First-principles data

We ran GGA-PBE on FeCo2Pt in Fm-3m and found that its density of states within about 0.2 eV of the Fermi level is 1.408 states/eV per atom, its mean Fermi velocity is 2.370 10⁵ m/s, its spin polarisation near the Fermi level is -79.20 %, its largest spin moment on one atom is 2.817 μB, its Drude plasma energy (mean over directions) is 5.866 eV and its resistivity times mean free path, ρλ (mean over directions) is 6.413 10⁻¹⁶ Ω m².